Computed values

Compound & Symmetry & System & Functional & Remark & Result \\
\hline
LiY$_3$S$_3$TeSe & P$\bar{6}$ & - & PBEsol & - & theoretical E$_g$ 1.57 eV \\
NbMoS$_4$ & P$\bar{6}$m2 & neutral niobium-on-molybdenum antisite defect, 24 atoms per supercell & PBE+D3(BJ) & doubtful & electronic DOS in a window of about ±0.4 eV centered on the Fermi energy 0.487 states/eV per atom \\
InSb & - & film with its surfaces parallel to the (110) planes, approximately 9 Å thick & PBEsol+D3 & - & ionisation energy 4.57 eV \\
InBP$_2$ & R3m & (11$\bar{2}$0) facet, film thickness 5.4 Å & PBEsol & - & theoretical E$_g$^dir 0.448 eV \\